Computed values

zinc-blende SiGe (space group F-43m), Ta migration by the interstitial mechanism, an ordered alloy, path: the lowest for long-range travel, charge +1
functional: DFT-r2SCAN
remark: not checked against measurements
migration energy ΔE_m: 2.01 eV
migration volume (positive if pressure raises the barrier): 14.5 Å^3
rate of change of the diffusion barrier with equibiaxial tensile strain in the (001) plane, lowest value over orientations: -103 meV/%
dE_m/dε for in-plane biaxial strain, (001) plane (ε > 0 in tension, max. over orientations): -98 meV/%
smallest signed change in migration barrier per unit tensile strain over all orientations, uniaxial stress along [110]: -85 meV/%
(∂E_m/∂ε)_max over orientations, uniaxial stress along [110], tension positive: -14 meV/%

Si2N2O (space group No. 36), H diffusing interstitially, path: the lowest for long-range travel along one line, charge +1
functional: DFT-HSE06
remark: not checked against measurements
migration energy ΔE_m: 1.59 eV

Ti2AlC (space group No. 194), Co diffusing interstitially
functional: DFT-r2SCAN
remark: not checked against measurements
activation energy for migration within the (001) plane: 0.54 eV
upper bound on the migration barrier for three-dimensional diffusion: 5.26 eV
formation energy of the highest transition state for Co migration, referenced to bulk Co: 1.28 eV

hexagonal close-packed Ti, Ti-vacancy-assisted migration of Ti-site Ga, path: the lowest for long-range travel within one plane
functional: RPBE
migration energy ΔE_m: 0.72 eV

surface monovacancy on the (10-10) facet of hcp ruthenium, in a larger cell of 165 sites, ideal cut, lowest-energy termination
functional: RPBE
remark: the same calculation in r2SCAN missed its lab check on pure metals' adatoms
hopping barrier along [010]: 1.44 eV
migration energy perpendicular to [010]: 1.44 eV

monoclinic HfO2 (space group No. 14), Ag diffusing interstitially, path: the lowest for long-range travel within one plane, charge +2
functional: DFT-r2SCAN
remark: not checked against measurements
migration energy ΔE_m: 2.88 eV

diffusion of the Al vacancy along the (101)[010] symmetric tilt grain boundary in θ-CuAl2
functional: DFT-r2SCAN
remark: not checked against measurements; a lower structure of the clean boundary exists
migration barrier E_m, [010] direction: 0.69 eV
migration barrier E_m, [-101] direction: 0.69 eV
migration barrier along the easiest direction, referenced to bulk: 0.14 eV
migration barrier in the easiest direction minus the bulk's, plus the segregation energy: -0.36 eV

single Al vacancy on Al3Nb(001) (D0_22 phase, Al termination), ideal cut, lowest-energy termination
functional: DFT-r2SCAN
remark: this method missed its lab check on pure metals' adatoms; uses lower magnetic states in which it wasn't relaxed; this ideal face wouldn't be stable in equilibrium
migration activation energy: 0.42 eV

wurtzite ZnO (space group No. 186), Mg diffusing interstitially, path: the lowest for long-range travel within one plane, charge +2
functional: DFT-r2SCAN
remark: not checked against measurements
migration energy ΔE_m: 0.91 eV

diffusion of the Al vacancy along the coincidence interface of CoAl(110) with Si-terminated 3C-SiC(111), matched at 8:11 surface cells, rotated by 12.4°, SiC strained by 3.1% and -3.3%
functional: DFT-r2SCAN
remark: this method missed its lab check; an idealized interface; the host has moments that may be an artifact; not relaxed in its magnetic state; a lower path may exist; the interface was relaxed in a higher electronic state
migration barrier E_m, [001] direction: 2.72 eV
migration barrier E_m, [1-10] direction: 3.09 eV
migration barrier along the easiest direction, referenced to bulk: -0.37 eV
migration barrier in the easiest direction minus the bulk's, plus the segregation energy: -1.51 eV

4H-SiC (space group P63mc), Na migration by the interstitial mechanism, path: the lowest for long-range travel within one plane, charge +1
functional: DFT-r2SCAN
remark: not checked against measurements
migration energy ΔE_m: 2.83 eV
migration volume (positive if pressure raises the barrier): 3.3 Å^3
dE_m/dε for in-plane biaxial strain, (001) plane (ε > 0 in tension): 110 meV/%
smallest signed change in migration barrier per unit tensile strain over all orientations, uniaxial stress along [100]: 31 meV/%
(∂E_m/∂ε)_max over orientations, uniaxial stress along [100], tension positive: 55 meV/%

W5Si3 (space group I4/mcm), Si vacancy
functional: DFT-PBEsol
remark: the same calculation in r2SCAN missed its lab check on diffusion in compounds
activation energy for migration along [001]: 1.15 eV
Q∥c (formation plus migration), stoichiometric crystal at 300 °C: 2.03 eV

orthorhombic NiSi (space group No. 62), Si-vacancy-assisted migration of Si-site P, path: the lowest for long-range travel
functional: DFT-r2SCAN
remark: not checked against measurements
migration energy ΔE_m: 1.49 eV

Re (space group No. 194), Mo diffusion by exchange with a vacancy, on Re's site, paired with a vacancy of Re
functional: optB86b-vdW on r²SCAN geometries
remark: not checked against measurements
activation energy for migration within the (001) plane: 1.67 eV
upper bound on the migration barrier for three-dimensional diffusion: 1.73 eV
peak energy of the highest impurity–vacancy exchange step, measured from the most strongly bound impurity–vacancy pair: 0.90 eV
E_b(solute–vacancy), with E_b > 0 for attraction: 0.11 eV

Ni5Al3 (space group No. 65), interstitial Al (Al_{i}), with the a axis shorter than b
functional: RPBE
remark: the same calculation in r2SCAN missed its lab check on diffusion in compounds; its lowest form is Al on Ni's site plus Ni interstitial; a lower path may exist
activation energy for migration along [100]: 0.89 eV
activation energy for diffusion along a (formation + migration), stoichiometric crystal at 300 °C: 4.49 eV
E_m (∥ a) from the lowest metastable minimum on the path: 0.45 eV
saddle-point energy relative to the unreconstructed defect, along a: 0.43 eV
migration barrier along b: 1.34 eV
activation energy Q for diffusion ∥ b, defect formation energy plus migration barrier, stoichiometric compound at 300 °C: 4.94 eV

Al3Ti (space group No. 139), interstitial Al (Al_{i}), D022 structure
functional: DFT-r2SCAN
remark: this method missed its lab check on diffusion in compounds
migration barrier perpendicular to the c axis: 1.15 eV
basal-plane diffusion activation energy Q, E_f + E_m, stoichiometric composition at 300 °C: 3.40 eV
activation energy for migration along [001]: 1.63 eV
Q∥c (formation plus migration), stoichiometric crystal at 300 °C: 3.89 eV

IrAl (space group No. 221), Ir monovacancy (V_{Ir})
functional: DFT-PBEsol
remark: the same calculation in r2SCAN missed its lab check on diffusion in compounds
migration energy ΔE_m: 4.54 eV

Ta2AlC (space group No. 194), W diffusion by exchange with a vacancy, on Al's site, paired with a vacancy of Al
functional: RPBE on r²SCAN geometries
remark: not checked against measurements; activation energies built on it missed their lab check
activation energy for migration within the (001) plane: 1.38 eV
peak energy of the highest impurity–vacancy exchange step, measured from the most strongly bound impurity–vacancy pair: 1.38 eV

monoclinic ZrO2, In diffusing interstitially, path: the lowest for long-range travel within one plane, charge +3
functional: DFT-HSE06
remark: not checked against measurements
migration energy ΔE_m: 2.14 eV

CaSi (space group Cmcm), interstitial Si
functional: DFT-r2SCAN
remark: this method missed its lab check on diffusion in compounds; a lower path may exist; uses lower magnetic states in which it wasn't relaxed
activation energy for migration along [100]: 0.61 eV
activation energy for diffusion along a (formation + migration), stoichiometric crystal at 300 °C: 3.17 eV
migration barrier along b: 0.77 eV
activation energy Q for diffusion ∥ b, defect formation energy plus migration barrier, stoichiometric compound at 300 °C: 3.34 eV
activation energy for migration along [001]: 0.38 eV
Q∥c (formation plus migration), stoichiometric crystal at 300 °C: 2.94 eV

Ta4N3 (space group No. 139), Ru diffusing interstitially, an ordered alloy
functional: HSE06 on r²SCAN geometries
remark: not checked against measurements; a lower path may be missing; a hybrid on so coarse a k-mesh is unreliable in a metal
activation energy for migration within the (001) plane: 3.10 eV

α-Al2O3 (space group No. 167), In diffusing interstitially, path: the lowest for long-range travel along one line, charge +1
functional: DFT-HSE06
remark: not checked against measurements
migration energy ΔE_m: 1.56 eV

V_Cu at the fcc Cu(110) surface, in a larger cell of 160 sites, ideal cut
functional: RPBE
remark: the same calculation in r2SCAN missed its lab check on pure metals' adatoms
hopping barrier along [-110]: 0.54 eV
migration energy perpendicular to [-110]: 0.73 eV

Ta2N (space group No. 162), W diffusing interstitially
functional: RPBE on r²SCAN geometries
remark: not checked against measurements; a lower, disordered structure isn't counted
activation energy for migration within the (001) plane: 0.89 eV
migration barrier in all three dimensions: 1.10 eV
formation energy of the highest transition state for W migration, referenced to bulk W: 9.63 eV